DFT results

- Cu$_{10}$Hg$_2$S$_{13}$Sb$_4$ (I-42m), biaxial ε$_∥$ = +1%, (001) plane: DFT (PBEsol) (001) out-of-plane strain -1.243 %
- Al$_2$AsCTl (P4mm), biaxial ε$_∥$ = +3%, (001) plane: DFT (PBEsol) (001) out-of-plane strain -3.322 %
- ordered Rb$_{0.6}$Na$_{0.4}$Br (I4/mmm), biaxial ε$_∥$ = +1.5%, (001) plane: DFT (PBE) (001) out-of-plane strain -0.521 %
- CaLiSb (P4/nmm), biaxial ε$_∥$ = +2%, (001) plane: DFT (PBEsol) (001) out-of-plane strain -2.077 %
- Fe$_3$Ni$_2$ (P4/mmm), biaxial ε$_∥$ = -1.2%, (001) plane: DFT (PBE) (001) out-of-plane strain 1.177 %
- NbO$_6$RuSr$_2$ (I4/m), biaxial ε$_∥$ = +1.5%, (001) plane: DFT (PBE) (001) out-of-plane strain -0.952 %
- ordered Ga$_{0.5}$Al$_{0.5}$Sb (P-4m2), biaxial ε$_∥$ = -3%, (001) plane: DFT (PBE) (001) out-of-plane strain 2.650 %
- H$_4$HfV$_2$ (I4$_1$/a), biaxial ε$_∥$ = -1.5%, (001) plane: DFT (r2SCAN) (001) out-of-plane strain 1.788 %
- ZrO2 (P42/nmc), -1% biaxial strain in the (001) plane: DFT (PBEsol) (001) out-of-plane strain 0.453 %
- O$_3$RuSr (I4/mcm), biaxial ε$_∥$ = +0.75%, (001) plane: DFT (PBEsol) (001) out-of-plane strain -0.621 %
- FeNi$_3$Pt$_2$ (P4/mmm), biaxial ε$_∥$ = +1%, (001) plane: DFT (PBEsol) (001) out-of-plane strain -1.399 %
- tetragonal Ruddlesden-Popper Sr3Hf2O7 (I4/mmm), +1.6% biaxial strain in the (001) plane: DFT (r2SCAN) (001) out-of-plane strain -0.863 %
- Li$_4$NbO$_4$ (I4/m), biaxial ε$_∥$ = +0.5%, (001) plane: DFT (PBEsol) (001) out-of-plane strain -0.431 %
- Ta2WMo2 (I4mm), +0.75% biaxial strain in the (001) plane: DFT (PBEsol) (001) out-of-plane strain -0.546 %
- SnGeO2 (P4/nmm), +3% biaxial strain in the (001) plane: r2SCAN+rVV10 (001) out-of-plane strain -1.551 %
- Sr2MnO4 (I4/mmm), +1.6% biaxial strain in the (001) plane: DFT (PBE) (001) out-of-plane strain -1.051 %
- Rh$_2$TiW (P4/mmm), biaxial ε$_∥$ = +0.8%, (001) plane: DFT (PBEsol) (001) out-of-plane strain -0.756 %
- WSe3 (P-421m), +0.8% biaxial strain in the (001) plane: PBE+D3(BJ) (001) out-of-plane strain -0.339 %
- Ba$_2$MnSb$_4$V (I-4m2), biaxial ε$_∥$ = +1.5%, (001) plane: DFT (PBEsol) (remark: not the ground state) (001) out-of-plane strain -1.564 %
- GeSc$_2$Se$_2$Te$_2$ (I-4m2), biaxial ε$_∥$ = -1.6%, (001) plane: DFT (r2SCAN) (001) out-of-plane strain 0.371 %
- Ba$_2$FeNbO$_6$ (P4/mmm), biaxial ε$_∥$ = -1%, (001) plane: DFT (PBEsol) (001) out-of-plane strain 1.061 %
- CaF$_4$Mn (I4/mcm), biaxial ε$_∥$ = -1.2%, (001) plane: DFT (PBE) (001) out-of-plane strain 0.589 %
- tetragonal O$_3$PbTi, biaxial ε$_∥$ = -2%, (001) plane: DFT (PBE) (001) out-of-plane strain 3.773 %
- FeS (P4/nmm), biaxial ε$_∥$ = +0.8%, (001) plane: PBE+D3(BJ) (001) out-of-plane strain -1.059 %
- GaO$_8$P$_2$Sc (P-4), biaxial ε$_∥$ = +2%, (001) plane: DFT (PBEsol) (001) out-of-plane strain -1.229 %
- Mn2OSe (P-4m2), -1% biaxial strain in the (001) plane: DFT (PBEsol) (remark: doubtful) (001) out-of-plane strain 1.346 %
- Mg5Cd2O7 (I4/mmm), +3% biaxial strain in the (001) plane: DFT (PBE) (001) out-of-plane strain -2.421 %
- GdLiOS (P4/nmm), biaxial ε$_∥$ = -0.5%, (001) plane: DFT (PBE) (001) out-of-plane strain 0.358 %
- ordered Hf$_{0.25}$Zr$_{0.75}$N (P4/mmm), biaxial ε$_∥$ = +1.2%, (001) plane: DFT (PBE) (001) out-of-plane strain -0.566 %
- Ru$_5$TiW$_4$ (P4/mmm), biaxial ε$_∥$ = +0.8%, (001) plane: DFT (r2SCAN) (001) out-of-plane strain -0.805 %
- gamma-F$_2$Sn (P4$_1$2$_1$2), biaxial ε$_∥$ = -1%, (001) plane: DFT (PBEsol) (001) out-of-plane strain 0.579 %
- ordered FeS$_{0.5}$Se$_{0.5}$ (P4/nmm), biaxial ε$_∥$ = -1.5%, (001) plane: rev-vdW-DF2 (remark: doubtful) (001) out-of-plane strain 1.541 %